r²SCAN gives Cr5InSe8 in F-43m a plasma frequency of 0.34 eV, a rms Fermi velocity of 2.21 ×10⁵ m/s and a spin polarisation of current of -79 %.